Calculated properties

At the harmonic transition-state theory on RPBE//rev-vdW-DF2 level, the reaction Cu(hfac)2* → Cu(hfac)* + hfac* on Al-terminated θ-CuAl2(001) precovered with 1.1 hfac per nm² (1.83 nm² cell, hfac: hexafluoroacetylacetonate) (remark: the surface itself rearranges; the layer rearranges into a higher form than its reference, and a lower one may exist; only an estimate, as no saddle converged; may be too fast, as any rise to the separated fragments isn't counted) shows a log10 of the forward rate constant in s⁻¹ at 200 °C of 11.1, a log10 of the forward rate constant in s⁻¹ at 300 °C of 11.3 and a log10 of the forward rate constant in s⁻¹ at 400 °C of 11.4.